Formula & Space group & Theory & Highest plasma frequency of any direction [eV] & Difference between the highest and the lowest plasma frequency [eV] \\
\hline
ThSn2N & Cmcm & r2SCAN+rVV10 & 6.20 & 4.86 \\